| formula | symmetry | system | method | remark | total spin moment m$_{s}$ of the cell [μ_B] | largest atomic spin magnetic moment [μ_B] |
|---|---|---|---|---|---|---|
| Cr1 Mo2 N4 Ti1 | #8 | oxygen substitutional on nitrogen (next to 3 Cr and 3 Ti), on 1 of 16 sublattice sites | HSE12 | doubtful: the cells may differ in a second way, such as a distortion that only some of them made, so their differences needn't come from the stated change | 0.667 | 2.489 |